crystal	space group	theory	calculated bandgap energy [eV]
ordered In0.6Ga0.4P0.8Sb0.2	R3m	SCAN+rVV10	0.00